DFT results

## O diffusion along the Σ3(111)[1-10] symmetric tilt GB in fcc Ir
GGA-PBEsol results
remark: the same calculation in r2SCAN missed its lab check
activation energy for migration of interstitial O along [1-10]: 2.27 eV
activation energy for migration of interstitial O along [11-2]: 2.27 eV